At the PW6B95-D3(BJ)//ωB97X-D3(BJ) level, the gas-phase reaction Si(CH3)3(NHSi(CH3)3) + Si(NH2)4 → Si(CH3)3(NHSi(NH2)3) + Si(CH3)3(NH2) (second reactant: a molecular model of an amino group; surface modeled: silicon nitride) (remark: not checked against measurements) shows a heat of reaction ΔH at 298 K of 1.7 kJ mol⁻¹.
At the HSE06 (relaxed in HSE06) level, one added water molecule (whole or as two hydroxyls) in amorphous In-Ga oxide (In:Ga = 1:2) (mean over sites beside voids) (remark: a learned potential made the glass; not checked against measurements, and a related check on crystals missed) shows an E(2 OH) − E(intact molecule) of -0.80 eV.
According to r²SCAN+rVV10, the reaction SiH2Cl2(g) + H* → SiHCl2* + H2(g) (exchange with a surface group; the two bonds swap partners) at a surface Ge atom on H-covered Ge(111) (1.25 nm² cell) has a ZPE shift of the forward reaction barrier, from the adsorbed state of -0.06 eV, a zero-point energy correction to the transition-state energy relative to the separated reactants of -0.05 eV, a zero-point energy correction to the adsorption energy before reaction of 0.01 eV and a difference in zero-point energy between the separated products and the separated reactants (products minus reactants) of -0.13 eV.
According to DFT-HSE06, a vacancy of N in BN in F-43m (charge 0, spin 1/2, about D2d symmetry, nucleus: B with 3 N at 1.53 to 1.60 Å, with the most spin, mean of 4 alike) (remark: in a test radical the isotropic part was over 25% off the all-electron value) has an isotropic hyperfine parameter a for ¹¹B of 114 MHz and a ¹¹B anisotropic hyperfine constant b (A∥ = a + 2b) of 13.5 MHz.
According to RPBE + harmonic transition-state theory on rescaled r²SCAN geometries and vibrations, an excess oxygen atom in a-Ru$_{50}$Ta$_{50}$ (average over simulation cells, without tunneling correction) (remark: not checked against measurements; for H in metallic glasses such barriers are mostly above the measured ones; a learned potential made the glass; may be off by several orders of magnitude) has a log₁₀ D (D in m²/s) at 25 °C of -32.7, a log₁₀ D (D in m²/s) at 100 °C of -27.5 and a log₁₀ D (D in m²/s) at 400 °C of -18.2.
At the r²SCAN ΔSCF level, an O atom (neighbours Ga at 1.92 Å (which has 4 O), Ga at 1.96 Å (5 O), Zn at 1.99 Å (4 O), In at 2.27 Å (6 O)) in amorphous In-Ga-Zn oxide (In:Ga:Zn = 4:1:1) (defect-free, quenched sample 4) (remark: not checked against measurements; a learned potential made the glass) shows a XPS chemical shift ΔE$_b$ of the O 1s level relative to its mean in the defect-free film of 0.65 eV.
At the DFT-r2SCAN level, Al in Fm-3m (under a constant hydrostatic pressure of 4 GPa, in tension along [111], other stresses relaxed, stress and strain counted from the hydrostatic state) shows a ΔH at tensile strain ε = 15% of 113.7 meV/atom.
According to RPBE ΔSCF on r²SCAN+rVV10 geometries, a C atom (in C11H13Hf; bonded to H, 2 C and Hf; one of 10 alike) of reacted HfCp2Me2 (split into C11H13Hf (on O) and CH3 (on Mo)) on Mo(110), with half a layer of O in threefold hollows (2×1) (coverage 0.89 per nm²) (remark: its lab check passed, but had no case like this; other products may be lower) has a C 1s binding energy (referenced to the Fermi level, calibrated to one measured line) of 284.59 eV.
According to rev-vdW-DF2, CH$_2$CO/Cu(111) has a smallest bond length between C of the adsorbate and Cu of the surface of 2.27 Å, a C–H bond distance in the adsorbate of 1.09 Å, an intra-adsorbate C–C bond length of 1.34 Å and a C–O bond distance in the adsorbate of 1.16 Å.
According to LAK + Landauer transport, Cl substituting for Ni at the Σ5 (210)[001] symmetric tilt grain boundary in CsCl-type NiAl (5.45 solute atoms per nm²) (remark: the same calculation in r2SCAN missed its lab check on pure metals' clean boundaries; the solute changed the boundary's structure; may not be converged) has a Δγ$_{GB}$ (specific resistance change from the clean GB) of 1.28 fΩ m², a resistance–area product (RA) of 2.13 fΩ m², a 1 − T̄ (T̄ = mean electron transmission probability) of 68.4 % and a ballistic Landauer conductance per unit area of 0.3206 ×10¹⁵ S/m².
At the r²SCAN ΔSCF on r²SCAN+rVV10 geometries level, an S atom (in CH3O3S, which has no bond to the surface; bonded to 3 O and C; accepting an H bond from O) of reacted MeSO3H (split into CH3O3S (with no bond to the surface) and H (on O)) on TiN(111), with a full layer of O in the places of the next N, and H on one O in three (coverage 1.08 per nm²) (remark: its lab check passed, but had no case like this; an idealized termination; other products may be lower; the hole is probably overscreened in this small cell) shows a S 2p3/2 binding energy (referenced to the Fermi level, calibrated to one measured line) of 168.54 eV.
At the r²SCAN + harmonic transition-state theory level, a dangling bond on an N atom bonded to two Si, near the Si$_3$N$_4$–Si(001) interface (0.0 Å into the Si from interface 2, total charge +1, reaction: among the atoms of N-H + H in a bond of the channel, a step that breaks Si-H and Si-H and forms Si-Si and N-H) (remark: one path at one site in one model; a more direct path may be much lower; the reactants have a lower arrangement; only H's modes are counted; no tunnelling; the same calculation in HSE06 missed its lab check) shows a forward kinetic isotope effect, k$_H$/k$_D$, at 125 °C of 2.2 and a forward kinetic isotope effect, k$_H$/k$_D$, at 400 °C of 1.7.